crystal & system & functional & remark & energy of the transition state relative to the gas-phase reactant [eV] \\
\hline
CH$_{3}$CH$_{2}$OH(ads) → CH$_{3}$CH$_{2}$O(ads) + H(ads) on Ru(0001) at a CO precoverage of 9.8 nm⁻² & cell cross-section 1.02 nm^2 & r²SCAN+rVV10//rev-vdW-DF2 & the same calculation in rev-vdW-DF2 missed its lab check on clean surfaces' barriers; the barrier may be too high, as the path starts above the reactants' lowest state; any barrier to entering the layer is left out & -0.13 \\